DFT results

PBE0-D3(BJ)//ωB97X-D3(BJ) run on gaseous CClBr2, name: dibromochloromethyl radical finished: adiabatic ionization energy = 7.90 eV
ωB97M-V//ωB97X-D3(BJ) run on gaseous InMe(CH2SiMe3), name: methyl(trimethylsilylmethyl)indium (remark: not checked against measurements) finished: adiabatic ionization energy = 5.60 eV
r2SCAN-D4//ωB97X-D3(BJ) run on gaseous BI, name: boron monoiodide finished: adiabatic ionization energy = 8.90 eV
CCSD(T)//ωB97X-D3(BJ) run on gaseous BClI2, name: chlorodiiodoborane (remark: not checked against measurements) finished: adiabatic ionization energy (the cation is rearranged) = 9.41 eV, vertical electron affinity = 0.60 eV, adiabatic electron affinity = 1.10 eV, anion vertical detachment energy = 1.91 eV
ωB97M-V//ωB97X-D3(BJ) run on gaseous Ni(CO)3, name: tricarbonylnickel (remark: unsure, as CCSD(T) disagrees; the double hybrid and the other functionals disagree) finished: adiabatic ionization energy = 7.57 eV
r2SCAN-D4//ωB97X-D3(BJ) run on gaseous triazole, name: 1,2,4-triazole finished: adiabatic ionization energy = 9.78 eV
ωB97M-V//ωB97X-D3(BJ) run on gaseous ZnEt(iPr), name: ethyl(isopropyl)zinc (remark: not checked against measurements) finished: adiabatic ionization energy = 7.86 eV
PBE0-D3(BJ)//ωB97X-D3(BJ) run on gaseous SiHFI, name: fluoroiodosilyl radical finished: adiabatic ionization energy = 7.83 eV
ωB97M-V//ωB97X-D3(BJ) run on gaseous AlH2(NCMe), name: (acetonitrile)dihydridoaluminium (remark: not checked against measurements) finished: adiabatic ionization energy = 5.38 eV
r2SCAN-D4//ωB97X-D3(BJ) run on gaseous BH2(NHtBu), name: (tert-butylamino)borane (remark: not checked against measurements) finished: adiabatic ionization energy = 9.01 eV
CCSD(T)//ωB97X-D3(BJ) run on gaseous Ni(CO)2, name: dicarbonylnickel (remark: a large triples correction) finished: adiabatic ionization energy = 7.87 eV
r2SCAN-D4//ωB97X-D3(BJ) run on gaseous SbO2, name: antimony dioxide (remark: not checked against measurements; a ground state's spin is unsure) finished: adiabatic ionization energy = 10.03 eV
ωB97M-V//ωB97X-D3(BJ) run on gaseous CoOI2, name: diiodooxocobalt (remark: not checked against measurements; a ground state's spin is unsure) finished: adiabatic ionization energy (the cation is rearranged) = 8.20 eV, adiabatic electron affinity = 4.62 eV
r2SCAN-D4//ωB97X-D3(BJ) run on gaseous MnI(CO)4, name: tetracarbonyliodomanganese (remark: not checked against measurements; a ground state's spin is unsure) finished: adiabatic ionization energy = 9.23 eV
B2GP-PLYP-D3(BJ)//ωB97X-D3(BJ) run on gaseous Ir(CO)2, name: dicarbonyliridium (remark: not checked against measurements; a ground state's spin is unsure; the ion may have a lower form) finished: adiabatic ionization energy = 8.52 eV
r2SCAN-D4//ωB97X-D3(BJ) run on gaseous VOCl, name: chlorooxovanadium (remark: not checked against measurements; an electronic state is unsure) finished: adiabatic ionization energy = 8.43 eV
B2GP-PLYP-D3(BJ)//ωB97X-D3(BJ) run on gaseous MoF5(NHMe), name: pentafluoro(methylamido)molybdenum (remark: not checked against measurements; the ion is at best metastable) finished: adiabatic ionization energy = 9.84 eV
PBE0-D3(BJ)//ωB97X-D3(BJ) run on gaseous CF2CFCF2, name: pentafluoroallyl radical finished: adiabatic ionization energy = 7.83 eV
B2GP-PLYP-D3(BJ)//ωB97X-D3(BJ) run on gaseous PtBr, name: platinum monobromide (remark: not checked against measurements) finished: adiabatic ionization energy = 9.32 eV
PBE0-D3(BJ)//ωB97X-D3(BJ) run on gaseous tBuCl, name: tert-butyl chloride (remark: the ion is at best metastable) finished: adiabatic ionization energy = 10.13 eV
CCSD(T)//ωB97X-D3(BJ) run on gaseous Si(GeH3)F3, name: trifluoro(germyl)silane (remark: not checked against measurements) finished: adiabatic ionization energy = 10.45 eV, adiabatic electron affinity = -0.02 eV, anion vertical detachment energy = 1.64 eV
ωB97M-V//ωB97X-D3(BJ) run on gaseous Si(CH2tBu)Cl2, name: dichloro(neopentyl)silicon (remark: not checked against measurements) finished: adiabatic ionization energy = 6.73 eV
ωB97M-V//ωB97X-D3(BJ) run on gaseous As(NCO)2, name: bis(isocyanato)arsenic (remark: not checked against measurements) finished: adiabatic ionization energy = 8.04 eV
ωB97M-V//ωB97X-D3(BJ) run on gaseous SiCl3(NHMe2), name: trichloro(dimethylamine)silicon (remark: not checked against measurements) finished: adiabatic ionization energy = 4.93 eV